CaMnO$_3$ (calcium manganite) (#140) by DFT-PBE => net magnetic moment 0.00 μB per atom
As$_2$P$_5$Br$_3$ (#8), at the lattice parameters of As$_2$P$_5$Cl$_3$ by PBE+D3(BJ) (remark: doubtful) => density of states within about 0.2 eV of the Fermi level 0.276 states/eV per atom
Zr$_2$TiPtSi$_4$ (#6), (001) plane strained biaxially by +2% by SCAN => density of states within about 0.2 eV of the Fermi level 0.458 states/eV per atom
Mg$_2$LaTaO$_6$ (#148) by DFT-PBEsol (remark: doubtful) => mean electron effective mass 1.11 electron masses